PBEsol on HSE06 geometries predicts that Pt incorporated on the Hf sublattice in HfZrO4 (Pc) (polar orthorhombic phase, Hf and Zr in alternate (001) planes, charge -1, spin 1/2, about C1 symmetry, nucleus: Pt with 5 O at 2.02 to 2.20 Å, part of the defect and with the most spin) (remark: transition-metal guests' couplings missed their lab check; much of the isotropic part may be the PAW potential's error; the orbital term is left out, and may be large) has an isotropic ¹⁹⁵Pt hyperfine coupling a of 1809 MHz. hybrid DFT (HSE06) predicts that Pt incorporated on the Al sublattice in wurtzite AlN (charge +1, spin 1, about C3v symmetry, nucleus: Pt with 4 N at 2.03 to 2.05 Å, part of the defect and with the most spin) (remark: transition-metal guests' couplings missed their lab check; much of the isotropic part may be the PAW potential's error; the orbital term is left out, and may be large) has an isotropic ¹⁹⁵Pt hyperfine coupling a of -874 MHz. r2SCAN on HSE06 geometries gives Pt incorporated on the Ti sublattice in rutile TiO2 (P42/mnm) (charge -1, spin 1/2, about D2h symmetry, nucleus: Pt with 6 O at 2.02 to 2.08 Å, part of the defect and with the most spin) (remark: transition-metal guests' couplings missed their lab check; much of the isotropic part may be the PAW potential's error; the orbital term is left out, and may be large; in a test radical the isotropic part was over 25% off the all-electron value) an isotropic ¹⁹⁵Pt hyperfine coupling a of -278 MHz. DD-PBE0 on HSE06 geometries predicts that substitutional Sn adjacent to substitutional Pt in diamond cubic Si (Fd-3m) (charge +1, spin 1/2, about Cs symmetry, nucleus: Pt with 3 Si at 2.34 to 2.35 Å and 1 Sn at 2.59 Å, part of the defect, 2.35 Å from the atom with the most spin) (remark: transition-metal guests' couplings missed their lab check; much of the isotropic part may be the PAW potential's error; the orbital term is left out, and may be large) has an isotropic ¹⁹⁵Pt hyperfine coupling a of -149 MHz. hybrid DFT (HSE06) predicts that Pt incorporated on the Zr sublattice in m-ZrO2 (charge +2, spin 1, about C1 symmetry, nucleus: Pt with 6 O at 1.93 to 1.98 Å, part of the defect, 1.96 Å from the atom with the most spin) (remark: transition-metal guests' couplings missed their lab check; a lower, rearranged state exists; much of the isotropic part may be the PAW potential's error; the orbital term is left out, and may be large) has an isotropic ¹⁹⁵Pt hyperfine coupling a of -527 MHz.